Simulation summary

Ba2SeS2 [Cmc21] by HSE (remark: doubtful: it includes the strain energy of another functional's geometry) -> energy of mixing ΔE_mix (reference states: Ba₂Se₃ and Ba₂S₃, both in space group Cmc21) 8.410 meV/atom